An In atom (bonded to 5 O at 2.06 to 2.29 Å) in low-density a-InGaZnO₄ (ρ = 5.53 g/cm³) (pristine, quenched model 6) was studied in LAK on r2SCAN geometries (remark: such values missed their lab check, which had only other elements; a learned potential made the glass), where its QCC C_Q for In-115 equals 216 MHz.